Calculated properties

compound & space group & functional & remark & effective electron mass m$_n$* in the direction of largest mass [m0] \\
\hline
InZrSe$_3$ & R-3 & r²SCAN & or more & 50 \\